First-principles data

HSE06 on r2SCAN geometries gives interstitial B atom at the Si-type core of the Frank partial of vacancy character in SiC (P63mc) (polytype 4H, Burgers vector b = 1/4[0001], line sense ⟨11-20⟩, fault lying in (0001), best core structure located, defects 12.3 Å apart along the core) (remark: the same calculation in r2SCAN missed its lab check in Si; the clean core has a lower form, which was corrected for) a binding energy to the dislocation in charge state +1 (positive = attractive) of 3.89 eV and a binding energy to the dislocation in charge state +2 (positive = attractive) of 3.10 eV.